| compound | space group | theory | remark | result |
|---|---|---|---|---|
| NbNiB | No. 189 | DFT-PBEsol | doubtful | phonon-limited resistivity at 300 K 93 μΩ cm |
| In2STeSe | Cc | DFT-r2SCAN | - | density 4.934 g/cm³; mean distance to the nearest neighbour 2.539 Å; lattice constant a 7.324 Å; lattice constant b 12.45 Å; lattice constant c 7.323 Å; β of the conventional cell 109.2 ° |
| MgSc$_{2}$InN | No. 123 | MACE-MPA-0 (machine-learned potential) | - | shear modulus (Hill average) 61.69 GPa; Young's modulus (Hill average) 150.4 GPa; elastic constant C11 167.5 GPa; elastic constant C12 69.04 GPa; elastic constant C13 60.53 GPa; elastic constant C33 109.5 GPa |
| SrCu | No. 166 | SevenNet-l3i5 (machine-learned potential) | - | formation energy -0.1 eV per atom |